Computed values

crystal  system  functional  remark  result
the intermediate in the aqueous cleavage of the Ge-F bond of [GeF4-F]⁻ by acid hydrolysis with H3O⁺  3 further explicit waters, etchant at 1 mol/L, associative path; at this point: adduct  ωB97M-V/SMD//B3LYP-D4  -  Ge(central)–F(leaving) Wiberg index 0.49; intrinsic atomic orbital (IAO) charge on the Ge center 1.89 e; net atomic charge of the leaving F from IAO population analysis -0.58 e; WBI of the newly formed Ge–O bond 0.40
aqueous [GeF5-F]²⁻  before any attack on the bond shown by the dash  ωB97M-V/SMD//B3LYP-D4  continuum solvation is poor at so high a charge  Ge(central)–F(leaving) Wiberg index 0.51; intrinsic atomic orbital (IAO) charge on the Ge center 1.89 e; net atomic charge of the leaving F from IAO population analysis -0.65 e; E(HOMO) -11.810 eV; LUMO energy (may be a diffuse state) 0.972 eV
second transition state in the aqueous cleavage of the Ge-F bond of Ge(OH)3-F by OH⁻  3 further explicit waters, etchant at 1 mol/L, associative path; at this point: Ge-F breaks  ωB97M-V/SMD//B3LYP-D4  -  Ge(central)–F(leaving) Wiberg index 0.17; intrinsic atomic orbital (IAO) charge on the Ge center 1.74 e; net atomic charge of the leaving F from IAO population analysis -0.68 e
the second transition state in the aqueous cleavage of the Ge-F bond of [GeF4-F]⁻ by water  3 further explicit waters, in pure water, associative path; at this point: H transfer  ωB97M-V/SMD//B3LYP-D4  -  Ge(central)–F(leaving) Wiberg index 0.48; intrinsic atomic orbital (IAO) charge on the Ge center 1.87 e; net atomic charge of the leaving F from IAO population analysis -0.61 e
the second transition state in the aqueous cleavage of the Ge-F bond of [GeF4-F]⁻ by acid hydrolysis with H3O⁺  3 further explicit waters, etchant at 1 mol/L, associative path; at this point: Ge-F breaks and 2 H transfers  ωB97M-V/SMD//B3LYP-D4  -  Ge(central)–F(leaving) Wiberg index 0.09; intrinsic atomic orbital (IAO) charge on the Ge center 1.90 e; net atomic charge of the leaving F from IAO population analysis -0.53 e
the first transition state in the aqueous cleavage of the Ge-F bond of [GeF5-F]²⁻ by water  3 further explicit waters, in pure water, dissociative path; at this point: Ge-F breaks  ωB97M-V/SMD//B3LYP-D4  continuum solvation is poor at so high a charge  Ge(central)–F(leaving) Wiberg index 0.04; intrinsic atomic orbital (IAO) charge on the Ge center 1.95 e; net atomic charge of the leaving F from IAO population analysis -0.69 e
second intermediate in the aqueous cleavage of the Ge-F bond of Ge(OH)3-F by H2O2 (keeping its O-O bond)  3 further explicit waters, etchant at 1 mol/L, associative path; at this point: adduct  ωB97M-V/SMD//B3LYP-D4  -  Ge(central)–F(leaving) Wiberg index 0.50; intrinsic atomic orbital (IAO) charge on the Ge center 1.77 e; net atomic charge of the leaving F from IAO population analysis -0.64 e
second transition state in the aqueous cleavage of the Ge-F bond of Ge(OH)3-F by acid hydrolysis with H3O⁺  3 further explicit waters, etchant at 1 mol/L, associative path; at this point: Ge-F breaks and 2 H transfers  ωB97M-V/SMD//B3LYP-D4  -  Ge(central)–F(leaving) Wiberg index 0.20; intrinsic atomic orbital (IAO) charge on the Ge center 1.78 e; net atomic charge of the leaving F from IAO population analysis -0.57 e
first transition state in the aqueous cleavage of the Ge-F bond of Ge(OH)3-F by acid hydrolysis with H3O⁺  3 further explicit waters, etchant at 1 mol/L, associative path; at this point: Ge-O forms  ωB97M-V/SMD//B3LYP-D4  -  Ge(central)–F(leaving) Wiberg index 0.63; intrinsic atomic orbital (IAO) charge on the Ge center 1.85 e; net atomic charge of the leaving F from IAO population analysis -0.58 e; Wiberg bond order of the Ge–O bond being formed 0.08